First-principles data

[a collision-limit estimate on ωB97M-V//PBE0-D3(BJ)] gas-phase reaction BiH2(OEt) → BiH2 + OEt (remark: not checked against measurements): log₁₀ of the upper-bound high-pressure-limit rate coefficient in s⁻¹ at 200 °C = -5.7, log₁₀ of the upper-bound high-pressure-limit rate coefficient in s⁻¹ at 300 °C = -1.4, log₁₀ of the upper-bound high-pressure-limit rate coefficient in s⁻¹ at 400 °C = 1.6
[PBE0-D3(BJ)/SMD//B3LYP-D4] Si-Si scission by F⁻(aq) (Si model cluster: SiH2(OH)-SiH2SiH3), plus 3 explicit H2O, etchant conc. 1 M, proceeding associatively (remark: this method missed its lab check): ΔG of the reactant complex vs. separated reactants (25 °C) = 16.1 kJ mol⁻¹, activation free energy from the separated reactants to the first transition state (Si–F bond formation) at 25 °C = 52.3 kJ mol⁻¹, free-energy difference at 25 °C (first intermediate, an adduct, minus separated reactants) = 35.3 kJ mol⁻¹, ΔG(separated reactants → TS2) for Si–Si bond cleavage at 25 °C = 50.6 kJ mol⁻¹, ΔG(separated reactants → Int2) at 25 °C, with the bond cleaved and a new substituent on the central atom = 39.2 kJ mol⁻¹, TS3 free energy referenced to the free reactants (H transfer, 25 °C) = 35.6 kJ mol⁻¹
[r2SCAN+rVV10 + harmonic transition-state theory on rescaled r2SCAN geometries and vibrations] W (Im-3m), F(i) diffusion, in 1 bar HF + 1 bar H2, dilute limit assumed, compound phases excluded (remark: not checked against measurements): log₁₀[Φ/(atoms m⁻¹ s⁻¹)] at 100 °C = -63.1, log₁₀[Φ/(atoms m⁻¹ s⁻¹)] at 400 °C = -27.2, log₁₀[Φ/(atoms m⁻¹ s⁻¹)] at 800 °C = -10.5
[r2SCAN] B1 N1 (F-43m), non-dissociated screw dislocation, slip vector 1/2⟨110⟩, dislocation line ∥ ⟨110⟩, minimum-energy core of those found, 13 Å between the two cores of the dipole (remark: the same calculation in HSE06 missed its lab check): highest occupied electronic state referenced to the bulk valence band edge (bulk Eg = 5.0 eV) = 1.66 eV, E_LUMO − E_VBM(bulk) (bulk Eg = 5.0 eV) = 3.68 eV
[HSE06 on r2SCAN+rVV10 geometries] In-doped rocksalt Al0.67Sc0.33N with 4.17% of the cation sites substituted, zero stress, one Al30Sc16In2N48 special quasirandom structure (SQS) (remark: this method missed its lab check): calculated E_gap (counting any defect levels) = 2.65 eV
[r2SCAN+rVV10] wurtzite GaN alloyed with Sc at 50% of the cation sites, (0001) film, εxx = εyy = 0%, single SQS cell (Ga24Sc24N48) (remark: not checked against measurements): clamped static relative permittivity perpendicular to the c axis = 11.09, static relative permittivity εr along c at constant strain = 15.60
[ωB97M-V//ωB97X-D3(BJ)] gas-phase dissociation MoCp2Me2⁺ → MoCp2Me⁺ + CH3 (remark: not checked against measurements; a ground state's spin is unsure): energy of dissociation at 0 K = 1.83 eV
[PBEsol + Boltzmann transport with a constant relaxation time] WCoB (Pnma), r2SCAN structure, axes b < a < c (remark: the same calculation in r2SCAN missed its lab check on Hall coefficients for a constant mean free path): 295 K ordinary Hall coeff. (low field, B along a, − for electrons, + for holes) = 5.88 ×10⁻¹⁰ m³/C, ordinary low-field Hall coefficient RH for B ∥ b at 295 K (negative for electrons) = 6.97 ×10⁻¹⁰ m³/C, normal Hall coefficient at 295 K in a weak magnetic field parallel to c (negative for n-type conduction) = -16.5 ×10⁻¹⁰ m³/C, low-field ordinary Hall constant at 295 K, averaged over field directions (positive if hole-like) = -1.22 ×10⁻¹⁰ m³/C
[rev-vdW-DF2] elementary step SiClN(CH3)2* + * → N(CH3)2* + SiCl* on Si-terminated Mo3Si(110) (remark: this method missed its lab check): activation energy from the adsorbed reactant = 0.71 eV
[r2SCAN+rVV10] 1T-PtS2 monolayer, free-standing, with one top-side S point vacancy and one Ga atom, deposited from above, final relaxed position: Bader effective charge of Ga, positive for electron loss = 0.53 e, Hirshfeld-partitioned spin magnetization on Ga = 0.04 μ_B, M_tot = 1 μ_B, minimum Ga–Pt separation = 2.79 angstrom
[ωB97X-D3(BJ)] gas-phase oxidative addition Ir(MeCp) + H2 → IrH2(MeCp): Hirshfeld charge of Ir in the first reactant = 0.03 e, r_H–H (reacting bond, reactant 2) = 0.76 angstrom, second-reactant H–H Mayer bond order for the bond that reacts = 1.00
[rev-vdW-DF2] the reaction CH2C(C)CH* + O* → CHC(C)CH* + OH* on Mo(111) (remark: not checked against measurements): ΔE of reaction with adsorbates at infinite separation = 0.44 eV
[B3LYP-D4/C-PCM with no outer waters] aqueous [CrF(OH)(H2O)4]⁺ ion, six-coordinate octahedral, total spin 3/2: length of the O–H bond to the most positive H atom = 0.973 angstrom, zero-point energy = 302.9 kJ mol⁻¹, Cr coordination number = 6
[binary-encounter-Bethe (BEB) theory on Hartree-Fock orbitals with an ωB97M-V threshold] gaseous Mo(Me-amd), name: (N,N'-dimethylacetamidinato)molybdenum (remark: not checked against measurements; Hartree-Fock's electronic state may differ from DFT's): electron-impact ionisation rate coefficient for Maxwellian electrons at kT = 2 eV = 2.3e-15 m³/s, electron-impact ionisation rate coefficient for Maxwellian electrons at kT = 3 eV = 9.7e-15 m³/s, electron-impact ionisation rate coefficient for Maxwellian electrons at kT = 5 eV = 4e-14 m³/s, electron-impact ionisation rate coefficient for Maxwellian electrons at kT = 10 eV = 1.6e-13 m³/s
[transition-state theory on HSE06-D3(BJ)//r2SCAN+rVV10] amorphous SiO2 film surface with an areal OH density of 4.1/nm², reaction O-H* + HBpin → O-B(pin)* + H2 (HBpin = pinacolborane), 1.45 nm² slab cell, gas phase at 10 Pa (remark: r2SCAN+rVV10 missed its lab check on sticking probabilities; one patch of a glass that a learned potential made; the slab has a lower form): log₁₀ of the net reaction rate per surface site (s⁻¹) at 150 °C, side reactions ignored = -4.9, log₁₀ of the net reaction rate per surface site (s⁻¹) at 250 °C, side reactions ignored = -4.3, log₁₀ of the net reaction rate per surface site (s⁻¹) at 350 °C, side reactions ignored = -3.9, log₁₀ of the net reaction rate per surface site (s⁻¹) at 450 °C, side reactions ignored = -3.6
[HSE06 ΔSCF on r2SCAN+rVV10 geometries] clean amorphous Al2O3 surface, Cl atom (in Cl3Hf; bonded to Hf, and to Al of the surface) of reacted HfCl4 (split into Cl3Hf (on Al and O) and Cl (on Al)), surface concentration Γ = 0.90 nm⁻² (remark: not checked against measurements; one small patch, and a learned potential made the glass; other products may be lower): Cl 2p3/2 BE shift (reference: Cl attached to Hf in HfCl4 vapor) = 0.04 eV
[RPBE ΔSCF on r2SCAN+rVV10 geometries] O-terminated TiN(111) (1 ML of O on the sites of the next N layer, with H on one third of the O atoms), N atom (in C7H18NSi, which has no bond to the surface; bonded to H, 2 C and Si; donating an H bond to O) of reacted trimethyl(pyrrolidino)silane (turned into C7H18NSi (with H from the slab, with no bond to the surface)), surface concentration Γ = 1.08 nm⁻² (remark: its lab check passed, but had no case like this; an idealized termination; other products may be lower; the hole is probably overscreened in this small cell; a charge-transfer final state, so the main line may lie higher): EB(N 1s) (EF = 0, calibrated to one experimental line) = 401.74 eV, XPS chemical shift of N 1s from the substrate component = 4.52 eV
[RPBE at r2SCAN's lattice] monoclinic HfO2 (P2_1/c), vacancy–C complex (v(O)–C(O)), C1-symmetry pair on oxygen sites with coordination numbers 4 and 3, Q = +4 e: interatomic distance d_C–O from the defect C, averaged over 2 adjacent O atoms = 1.504 angstrom
[rev-vdW-DF2] vacancy on an outer site of S in free-standing monolayer TiS3: favored charge state with the Fermi energy at the gap centre = 0.00 e
[harmonic transition-state theory on RPBE//rev-vdW-DF2] the reaction BBB* → B2* + B* on Al-terminated γ-TiAl(110) (remark: the saddle has no imaginary mode on a rigid slab; the surface itself rearranges): log₁₀ of the forward rate constant kf (s⁻¹) at 200 °C = -0.4, log₁₀ of the forward rate constant kf (s⁻¹) at 300 °C = 2.0, log₁₀ of the forward rate constant kf (s⁻¹) at 400 °C = 3.7, log10 of the reverse rate constant in s⁻¹ at 300 °C, per site at unit coverages = 9.3
[PBEsol ΔSCF on r2SCAN+rVV10 geometries] Si(100)-(2×1), with one H on each dimer atom, O atom (in H2O, which has no bond to the surface; bonded to 2 H; donating an H bond to O) of reacted H2O2 (split into O (on Si) and H2O (with no bond to the surface)), coverage 0.85 per nm² (remark: not checked against measurements; other products may be lower): O 1s BE shift (ref. O bound to H and O in H2O2 gas) = -3.35 eV
[r2SCAN] molybdenum carbide Mo2C (Pbcn), Al substitutional on Mo, rich limits from the elemental reference phases or the onset of spontaneous vacancy formation, neglecting secondary compound phases (remark: not checked against measurements): defect formation energy of dissolved Al, Mo-rich chemical potentials, bulk Al reference = 0.36 eV, defect formation energy of dissolved Al, C-rich chemical potentials, bulk Al reference = 0.11 eV
[RPBE//rev-vdW-DF2] reaction CH2C(CH2)CH2O* + O* → CH2C(CH2)CHO* + OH* on the Ru(0001) surface: barrier height from the separately adsorbed reactants = 1.47 eV
[r2SCAN with half a core hole] a-InGaZnO4 (cooling rate 270 K/ps), O atom (neighbours Zn at 1.97 Å (which has 4 O), Zn at 1.97 Å (4 O), Zn at 2.05 Å (4 O), In at 2.20 Å (6 O)), quenched, defect-free, sample ID 4, 1 eV broadening applied, energy calibrant: measured ZnO peak (remark: not checked against measurements; a learned potential made the glass): O K-edge XANES peak height (absolute cross section, peak 1 of 3) = 1.16 Mb, O K-edge XANES peak height (absolute cross section, 2nd of 3 peaks) = 0.50 Mb, O K-edge XANES peak cross-section (peak 3 of 3) = 0.51 Mb